[MS2] ordered Cd0.75Hg0.25S (Amm2): directional harmonic mean hole mass ⟨1/m_h*⟩⁻¹ = 0.274 m₀
[EV93] ordered Sn0.5Ge0.5SSe (P2_1/m), 2D sheet, 1 layer: directional harmonic mean hole mass ⟨1/m_h*⟩⁻¹ = 0.630 m₀
[r²SCAN] Lu2Sc2Cu4O4SeS3 (I4mm): directional harmonic mean hole mass ⟨1/m_h*⟩⁻¹ = 0.792 m₀
[r²SCAN] BaBrI (P-62m): directional harmonic mean hole mass ⟨1/m_h*⟩⁻¹ = 0.915 m₀, Voigt–Reuss–Hill shear modulus = 13.80 GPa, polycrystalline Young's modulus (Hill) = 35.55 GPa, c11 = 45.73 GPa, c12 = 18.58 GPa, c13 = 20.87 GPa
[r²SCAN] MgGa2S2Se2 (P1): directional harmonic mean hole mass ⟨1/m_h*⟩⁻¹ = 0.849 m₀
[GGA-PBEsol] ordered LiSr0.5Ca0.5MgSiN3 (C2): directional harmonic mean hole mass ⟨1/m_h*⟩⁻¹ = 1.326 m₀, Voigt–Reuss–Hill shear modulus = 67.98 GPa, polycrystalline Young's modulus (Hill) = 167.8 GPa, largest normal-mode wavenumber at the simulation cell's Brillouin-zone center = 909.0 cm-1, ΔE_mix vs. C2/m LiCaMgSiN3 and C2/m LiSrMgSiN3 = 2.071 meV per atom, VRH Poisson's ratio = 0.234
[r²SCAN] LaYSc2Cu4O8 (C2/m) (remark: doubtful): directional harmonic mean hole mass ⟨1/m_h*⟩⁻¹ = 3.305 m₀
[r²SCAN] K2PbSn2Se4 (C2/m) (remark: doubtful): directional harmonic mean hole mass ⟨1/m_h*⟩⁻¹ = 0.316 m₀